Q: What does GGA-PBEsol give for BaCd4GeSi2 (P4/mmm)?
A: The density is 6.500 g/cm³, the mean distance to the nearest neighbour is 2.754 Å, the lattice constant a is 4.685 Å, the lattice constant c is 8.330 Å and the mean distance from the Cd site to its 4 nearest neighbours is 2.777 Å.

Q: What does HISS give for C34H44 (No. 2) (remark: doubtful)?
A: The mean electron effective mass is 4.24 electron masses.